Computed values

Within r²SCAN+U, Cu3Co4ZrO12 (space group Immm) is found to have a ΔE$_{f}$ of -1.3 eV atom⁻¹.

Within r²SCAN, orthorhombic Au$_{2}$Ag (space group Immm) is found to have a zz component of the Ag electric-field-gradient tensor in its principal axis system of 2.42 ×10²¹ V/m² and an electric field gradient asymmetry η at the silver nucleus of 0.41.

Within HSE, monoclinic HfRbCsO3 (space group No. 15) is found to have a computed E$_{g}$ (direct) of 4.86 eV, a computed band gap with SOC of 4.85 eV and a computed minimum direct band gap with spin-orbit coupling of 4.85 eV.

BaRu2B2 (space group I4/mmm) was studied in r²SCAN, where its ε$_{2}$^inter(3 eV) equals 8.5 and its ε$_{2}$^inter(5 eV) equals 8.1.

hexagonal MnPtGa (space group P63/mmc) was studied in r²SCAN, where its D(E$_{F}$) equals 0.30 per eV per atom.

tetragonal Al$_{3}$Zr$_{2}$ (space group P4/m) was studied in r²SCAN, where its mean Zr Bader volume equals 17.2 Å3 and its mean Al Bader volume equals 19.5 Å3.

monoclinic C$_{17}$H$_{16}$O$_{2}$ (space group P2$_{1}$) was studied in r²SCAN+rVV10, where its m*$_{h}$,b equals 9.3 m0 and its effective mass of holes normal to the (100) plane equals 38 m0.

Within r²SCAN, hexagonal InCa$_{6}$N$_{5}$ (space group P6$_{3}$/mcm) (remark: elastically unstable) is found to have an elastic constant C$_{11}$ of 113 GPa, an elastic constant C$_{12}$ of 74.5 GPa, an elastic constant C$_{13}$ of 22.7 GPa, an elastic constant C$_{33}$ of 148 GPa and an elastic constant C$_{44}$ of -16.3 GPa.

Within r²SCAN+rVV10, monoclinic Bi$_{4}$Au$_{2}$Rh (space group C2/m) is found to have a plasma frequency of 3.53 eV, an rms electron group velocity at E$_{F}$ of 4.96 ×10⁵ m/s, a product of resistivity and mean free path of 21.3 ×10⁻¹⁶ Ω m², a ħω_p,min of 3.07 eV, a highest plasma frequency ω$_{p}$ in any direction of 3.97 eV and a resistivity scaling figure of merit ρλ for the best axis of 17.9 ×10⁻¹⁶ Ω m².

tetragonal InRh$_{2}$Ta$_{2}$ (space group I4/mmm) was studied in r²SCAN, where its average volume per atom equals 17 Å³/atom.

La8GaAl2 (space group C2/m) was studied in r²SCAN, where its G equals 13.4 GPa, its tensile modulus equals 35.9 GPa, its negative ratio of transverse to axial strain equals 0.34, its volumetric mass density equals 5.94 g cm⁻³, its modulus of hydrostatic compression equals 37.6 GPa and its universal anisotropy index A^U equals 2.0.

Within r²SCAN+rVV10, K2Y2NpSe6 (space group C2/m) is found to have a m*$_{h}$,a of 3.0 m0 and a m*$_{h}$,b of 11 m0.

Within r²SCAN, orthorhombic Ta$_{2}$InS$_{4}$ (space group Imm2) is found to have an ε$_{2}$^inter(3 eV) of 11 and an ε$_{2}$^inter(5 eV) of 9.2.

monoclinic CrGa$_{2}$Cl$_{8}$ (space group C2/m) was studied in r²SCAN+U+rVV10, where its separation of the two highest valence bands in the VBM spin channel equals 0.89 eV.

Au5In (space group Cmmm) was studied in r²SCAN, where its ΔE$_{f}$ equals -0.1 eV atom⁻¹.

monoclinic GaBiCl$_{4}$ (space group C2/c) was studied in r²SCAN+rVV10, where its per-atom electron population of the occupied Cl(3p) states equals 5.4 and its occupied Cl 3p band center relative to the valence band maximum equals -2.43 eV.